r2SCAN gives the neutral point defect v_Al in Ta₂PdAl₃ [#194] (36-atom cell) a DOS within ~0.4 eV of E_F of 0.493 states/eV per atom.
PBEsol gives Fe₃Al₄ [#12] a DOS within ~0.4 eV of E_F of 0.626 states/eV per atom, a degree of spin polarisation around E_F of -31.86 % and a largest atomic spin magnetic moment of 1.934 μB.